Computed values

Calculations on the AlHf<sub>2</sub>MgNi<sub>4</sub> (10-10) surface in P-3m1 (7.1 Å film) with DFT-r2SCAN yield a surface energy of 2.45 J/m2.